Task: estimate the DFT-PBEsol result for Hg1 P2 (C2/m).
Answer: formation energy 0.32 eV atom⁻¹

Task: estimate the r2SCAN+SOC result for C2 Hf1 N2 Ti3 (Pmmm).
Answer: formation energy -1.50 eV atom⁻¹

Task: estimate the DFT-HSE06 result for Al2 Mo1 Pt1 (P4/mmm).
Answer: formation energy -0.66 eV atom⁻¹

Task: estimate the mBEEF result for Mg2AuCu (P4/mmm).
Answer: formation energy -0.46 eV atom⁻¹